An Ag interstitial in AgO4PZn (P2_1/c) was studied in DD-RSH-CAM, where its transition level above valence band (+1/0) equals 4.85 eV, its transition level below conduction band (+1/0) equals 1.17 eV, its transition level above valence band (0/-1) equals 4.93 eV and its transition level below conduction band (0/-1) equals 1.08 eV. Within r2SCAN with HSE06 band edges, a Bi interstitial in kyawthuite (BiO4Sb) (remark: further charges may be stable) is found to have an emission width at 300 K (hole capture at charge +2) of 0.51 eV. Within r2SCAN with HSE06 band edges, F on Te's site in La2O2Te (I4/mmm) is found to have a zero phonon line (hole capture at charge 0) of 2.29 eV, a relaxation energy (hole capture at charge 0) of 0.60 eV, an emission peak if radiative (hole capture at charge 0) of 1.69 eV and an emission width at 300 K (hole capture at charge 0) of 0.44 eV. BaFeH8Mg2(0001) (P-3m1) (terminated by H over Ba, from the bulk band edges) was studied in hybrid DFT (HSE06), where its electron affinity equals 1.64 eV. Interstitial H in MgAl2S4 (Pnma) was studied in hybrid DFT (HSE06), where its transition level above valence band (+1/-1) equals 2.34 eV and its transition level below conduction band (+1/-1) equals 1.72 eV. Within DFT (r2SCAN), aluminum dissolved at low concentration in CGeV3 (Cmcm) (remark: it replaces Ge; with a chemical potential of -0.7 eV for the replaced atom) is found to have a heat of solution from its element of -0.20 eV. Within r2SCAN+rVV10 with HSE06 band edges, antisite Bi on the Tl sublattice in BiS2Tl (R-3m) (at the defect's most favorable μ limit) is found to have a formation energy with Fermi level in mid gap of 0.25 eV. AlCuGeSe4(110) (I-4) (terminated by half a plane of AlSe2 over Se) was studied in DFT (r2SCAN), where its tensile surface stress averaged over directions equals 0.3 N/m. PtSmSn(001) (Pnma) (terminated by Sm over PtSn) was studied in DFT (r2SCAN), where its tensile surface stress averaged over directions equals 2.0 N/m. A disordered solid solution of Sn0.75V0.25O2 (P4_2/mnm) was studied in r2SCAN+U, where its mean nearest neighbour distances (V–O) equals 1.97 Å and its mean nearest neighbour distances (Sn–O) equals 2.06 Å. Within DFT (r2SCAN), the (100) surface of barium monoferrite (BaFe2S4) (terminated by S over S and BaFe2, from the bulk band edges) is found to have an electron affinity of 4.68 eV. Within hybrid DFT (HSE06), Ge on La's site next to Y on La's site in hexagonal La2O3 (P-3m1) (remark: the host may rearrange around Ge_La–Y_La(-3)) is found to have a binding energy (positive if they attract) (Ge_La(-3) + Y_La(0) → Ge_La–Y_La(-3)) of 0.15 eV.